a single Rh adatom on two layers of pseudomorphic Co on Rh(111) was studied in r2SCAN+rVV10 (remark: not checked against measurements; it's partly embedded in the top layer; the added element's arrangement is assumed), where its activation energy for adatom hopping along the easiest direction equals 0.450 eV and its activation energy for adatom exchange with a surface atom equals 0.515 eV.

Within PBE0-D3(BJ)//ωB97X-D3(BJ), the gas-phase dissociative electron attachment e⁻ + RuCp2 → RuCp⁻ + Cp (remark: not checked against measurements; a ground state's spin is unsure) is found to have a thermochemical onset at 0 K of 5.30 eV.

Ag on Si's site in diamond cubic Si (Fd-3m) (charge +1, no free-carrier scattering, 1e20 defects/cm³) was studied in PBEsol (partly with r2SCAN force constants) + T-matrix and Boltzmann transport (remark: the same calculation in r2SCAN missed its lab check on dopants that give free carriers; rough, as its electronic state depends on the k-points; the force constants are rough; sensitive to a small gap between the defect's levels), where its mean phonon-defect scattering rate τ⁻¹ at 1 THz from the mass perturbation V_M alone equals 0.31 ns⁻¹, its mean phonon-defect scattering rate τ⁻¹ at 1.5 THz from the mass perturbation V_M alone equals 2.3 ns⁻¹, its mean phonon-defect scattering rate τ⁻¹ at 2 THz from the mass perturbation V_M alone equals 14 ns⁻¹, its mean phonon-defect scattering rate τ⁻¹ at 3 THz from the mass perturbation V_M alone equals 170 ns⁻¹, its mean phonon-defect scattering rate τ⁻¹ at 4 THz from the mass perturbation V_M alone equals 54 ns⁻¹ and its mean phonon-defect scattering rate τ⁻¹ at 6 THz from the mass perturbation V_M alone equals 47 ns⁻¹.

the gas-phase reaction Mo(cyclo[CH2CHCHCHCHCHCH])(CO)2 + SiH3OH → MoH(cyclo[CH2CHCHCHCHCHCH])(OSiH3)(CO)2 (second reactant: a molecular model of a lone silanol, in its smallest model; surface modeled: silica) was studied in ωB97X-D3(BJ), where its Hirshfeld charge at the Mo center of the product equals 0.43 e.

an O vacancy with added N near the interface of amorphous HfO2 on amorphous InGa3Zn2O8 (5.8 Å into the amorphous HfO2 from interface 1) was studied in HSE06 hybrid DFT (remark: one site in one model), where its total spin magnetisation in charge state +3 equals 2 μB, its N–O bond length, the shortest bond of the N atom, in charge state +3 equals 1.248 Å, its intrinsic atomic orbital charge, N atom, q = +3 equals -0.09 e and its max. Hirshfeld spin per atom (N, q = +3) equals 1.17 μB.

The reaction O-[C6H11]* + Hf(NMe2)4 → O-Hf(NMe2)3* + [C6H11]NMe2 (Hf(NMe2)4 = tetrakis(dimethylamido)hafnium) at a full inhibitor layer of 3-hexyne (bound by hexyne + H* → C6H11*; 2.8 per nm²), less one molecule per cell, on Cu2O(100) surface bearing 5.6 bridging OH groups per nm², representing the native oxide of copper (in-plane cell area 1.43 nm²) was studied in HSE06-D3(BJ)//r2SCAN+rVV10 (remark: not checked against measurements; an unconfirmed saddle), where its E_TS relative to the separated reactants equals 1.10 eV and its activation barrier relative to the adsorbed state equals 1.99 eV.

BaSnO3 with the perovskite structure (film with 0% biaxial strain in the (111) plane, R-3c symmetry, pseudocubic frame with a ≤ b ≤ c, single-domain state at constant strain and 0 K) was studied in DFT-LDA (remark: not checked against measurements; its symmetry isn't settled), where its large-signal ε_r (E ⊥ film plane, ±1 MV/cm) equals 20.8, its out-of-plane ΔP at 1 MV/cm equals 1.75 μC cm⁻² and its out-of-plane W_st at 1 MV/cm equals 0.87 J/cm³.

Within r2SCAN+rVV10, a free-standing (110) film of 10 cation layers cut from zinc blende (F-43m) AlN (indexed using lattice parameters 4.4, 4.4 and 4.4 Å, 2×2 simulation cell, 3 HF per 54 Å² added to each of the two surfaces) (remark: not checked against measurements; sensitive to the arrangement of H; the k-mesh can miss a band edge) is found to have an energy from the valence band maximum to the vacuum level (average of both surfaces) of 7.02 eV, an average electron affinity (EA) of the top and bottom surfaces of 3.90 eV and a calculated band-gap energy (counting any surface states) of 3.12 eV.

A Li antisite on the Al site in cubic Al3Li (Pm-3m) was studied in r2SCAN meta-GGA, where its defect relaxation volume (216-site supercell) equals 1.0 Å^3, its minimum interatomic distance between the defect atom and Li equals 2.82 Å and its Q_Bader(Li), defect atom equals 0.84 e.

the aqueous SiF3-CH(SiH3)2 + HF2⁻ reaction (Si-C bond broken, SiC or SiCO cluster model) (1 M etchant, 3 more waters treated explicitly, associative channel) was studied in B3LYP-D4/C-PCM (remark: this method missed its lab check), where its free energy difference at 25 °C between the two points that fix the ωB97M-V barrier (upper minus lower) equals 119.3 kJ mol⁻¹.

trivalent Si center back-bonded to two Si atoms and one O atom near the Si(001)/HfO2 interface (0.6 Å into the Si from interface 2, the lower (001) face of Si against HfO2, total charge 0, reaction: Si• + H2 → Si-H + H) was studied in HISS + transition-state theory with a kT/h prefactor (remark: one path at one site in one model; the released atom ends up bonded, not free; the same calculation in HSE06 missed its lab check), where its log10 of the forward rate constant (s⁻¹) from the ZPE-corrected barrier at 125 °C equals 5.8, its log10 of the forward rate constant (s⁻¹) from the ZPE-corrected barrier at 400 °C equals 8.9, its log10 k_−1 (k_−1 in s⁻¹, reverse step, ZPE-corrected) at 125 °C equals 6.0 and its log10 k_−1 (k_−1 in s⁻¹, reverse step, ZPE-corrected) at 400 °C equals 9.0.

the addition reaction WO2Cl2 + CH3OH → WO(CH3O)(OH)Cl2 in the gas phase was studied in transition-state theory with Eckart tunneling on r2SCAN-D4//ωB97X-D3(BJ) (remark: not checked against measurements; may be far slower at low pressure), where its common logarithm of the high-pressure limiting rate coefficient in cm³ molecule⁻¹ s⁻¹ at 100 °C equals -17.4, its common logarithm of the high-pressure limiting rate coefficient in cm³ molecule⁻¹ s⁻¹ at 200 °C equals -16.9, its common logarithm of the high-pressure limiting rate coefficient in cm³ molecule⁻¹ s⁻¹ at 300 °C equals -16.5 and its common logarithm of the high-pressure limiting rate coefficient in cm³ molecule⁻¹ s⁻¹ at 400 °C equals -16.1.

Within r2SCAN+rVV10, the reaction Si-O + H2 → Si-H + H-O of one molecule with one Si-O bond in non-crystalline HfSiO4 (for cleavage of an individual 1.59 Å Si–O bond chosen for a low-lying transition state, target Si bearing 4 O, departing O shared by 1 Si and 1 Hf, bridging angle 103°) (remark: not checked against measurements; a learned potential made the glass; the search is unsure in glasses with a metal) is found to have an energy of the molecular precursor state relative to the gas-phase molecule plus the empty glass of 0.02 eV.

Be/O co-substituted wurtzite Al0.75Sc0.25N (8.33% of cation sites Be, 8.33% of anion sites O) (σ = 0, single SQS configuration, Al32Sc12Be4N44O4) was studied in HSE06 hybrid DFT (remark: the same calculation in r2SCAN+rVV10 missed its lab check), where its squared thickness-mode coupling factor k_t² equals 18.5 %.

Within r2SCAN meta-GGA, an O vacancy near the interface of amorphous HfO2 on amorphous In3GaZn2O8 (1.2 Å into the amorphous HfO2 from interface 2, at a site bonded to 3 Hf) (remark: one site in one model; shallow levels aren't counted; the defect moves or rebonds away from this site; a lower structure may be missing) is found to have a stable charge state across the a-In3GaZn2O8 band gap of 2 e.

La-substituted wurtzite Ga0.75Sc0.25N (4.17% cation-site substitution) (σ = 0, single SQS configuration, Ga34Sc12La2N48) was studied in DFT-LDA (remark: not checked against measurements), where its unit-cell parameter a equals 3.274 Å and its c lattice parameter equals 5.173 Å.

gaseous BCl2(OH) (name: dichloro(hydroxy)borane) was studied in CCSD(T)//ωB97X-D3(BJ) (remark: not checked against measurements; the ion is at best metastable), where its AEA equals -0.28 eV and its anion VDE equals 1.17 eV.

The P–H complex (P_Si–H_i) in 4H-SiC (P63mc) (4H polytype, charge +1, spin 1/2, on the hexagonal site of Si, about C3v symmetry, nucleus: H with 1 C at 1.09 Å and 1 P at 1.75 Å, part of the defect, 1.75 Å from the atom with the most spin) was studied in HSE06 hybrid DFT (remark: this charge is never the stable one), where its isotropic ¹H HFCC a_iso equals -12.8 MHz, its ¹H anisotropic hyperfine constant b (A∥ = a + 2b) equals 13.9 MHz, its local spin population from Voronoi analysis equals 0.040 electrons, its spin-up minus spin-down s occupation in the atom's PAW sphere equals -0.003 electrons and its l = 1 component of the spin population in the atom's PAW sphere equals 0.008 electrons.

An In atom (bonded to 6 O; 3.43 Å from the defect) at interstitial H (charge +1; as a hydroxyl; nearest metals Ga at 2.4 Å, In at 2.4 Å, In at 2.7 Å, Zn at 2.8 Å and Zn at 3.0 Å) in a-InGaZnO (In:Ga:Zn = 2:1:2) was studied in r2SCAN meta-GGA (remark: not checked against measurements; a learned potential made the glass; without the cell's charged background, about 0.2 eV higher per unit of positive charge; with the core hole its sign may differ), where its ΔE_B(In 1s, initial state) with respect to the pristine-film In average equals -0.24 eV and its ΔE_B(In 1s, initial state) with respect to the same site in the defect-free cell equals 0.25 eV.

the reaction Ru(cyclo[C(CHCH3)CHCHCHCH])(dmpd)* → Ru(dmpd)* + cyclo[C(CHCH3)CHCHCHCH]* on Ru(10-11) (dmpd: 2,4-dimethylpentadienyl) was studied in harmonic transition-state theory on r2SCAN+rVV10//rev-vdW-DF2 (remark: the same calculation in rev-vdW-DF2 missed its lab check on barriers; close to its periodic image, so may depend on the cell's size; the barrier may be too low, as DFT didn't follow the whole path; the saddle is mainly another motion than the bond's breaking), where its log10(k_1/s⁻¹), forward step, T = 200 °C equals 9.3, its log10(k_1/s⁻¹), forward step, T = 300 °C equals 9.8 and its log10(k_1/s⁻¹), forward step, T = 400 °C equals 10.2.

Within r2SCAN+rVV10, one N2 molecule in non-crystalline ZrO2 (diffusion bottleneck in a single cell, its center 1.51 Å from the closest atom of the guest-free glass, closest contact d(N–O) = 2.03 Å) (remark: a learned potential made the glass; for the intact gas, which may also react with the glass; one of the path's saddles is unconfirmed, so the barrier may be too low; a lower path may be missing) is found to have a hopping distance for the barrier crossing of 0.9 Å, a max net atomic shift over the hop (glass atoms only) of 0.4 Å, an energy barrier for that single jump from its higher-energy side at coarser settings of 0.20 eV and an energy barrier for that single jump from its lower-energy side at coarser settings of 0.74 eV.

Within r2SCAN+rVV10, Na adatom on a free-standing 1T-ZrS2 monolayer containing a single top-layer S vacancy (adsorption geometry, approach from the underside) (remark: the spin state depends on the k-mesh) is found to have a Hirshfeld-partitioned spin magnetization on Na of 0.00 μB and a spin moment of the whole cell (N↑ − N↓) of 1 μB.

the aqueous cleavage of the Si-Cl bond of Si(OSiH3)2(OH)-Cl (a cluster model of SiO2 with leftover Cl) by HF (3 further explicit waters, etchant at 1 mol/L, an alternative to the lowest path found, direct path with no adduct) was studied in PBE0-D3(BJ)/SMD//B3LYP-D4 (remark: this method missed its lab check), where its Gibbs free energy of activation ΔG‡ at 25 °C for the greatest climb from the reactants or any previously reached minimum equals 52.0 kJ mol⁻¹.

Within DLPNO-CCSD(T)/CBS//B3LYP-D4 plus ωB97M-V/SMD solvation, the aqueous cleavage of the Si-Si bond of SiH3-SiH3 (a cluster model of silicon) by water (helped by F⁻) (3 further explicit waters, etchant at 1 mol/L, direct path with no adduct) (remark: this method missed its lab check; the change with temperature is unreliable; rough, as its top isn't a saddle) is found to have a log10 of the pseudo-first-order Eyring rate constant per bond in s⁻¹ at 80 °C and 1 mol/L etchant of -4.4.